hexagonal LiNbO<sub>2</sub> [P6<sub>3</sub>/mmc] was studied in r²SCAN, where its elastic constant (C11) equals 451 GPa, its elastic constant (C12) equals 123 GPa, its elastic constant (C13) equals 41.8 GPa, its elastic constant (C33) equals 263 GPa and its elastic constant (C44) equals 64.6 GPa.